Calculated properties

We ran PET-OMat-S (machine-learned potential) on a sheet of Ta2NbSnTe4Se4 (remark: doubtful: the cell and its end members may not have kept one structure) and found that its energy of mixing from TaNbTe2Se2 and TaSnTe2Se2 as such sheets is 28.69 meV/atom.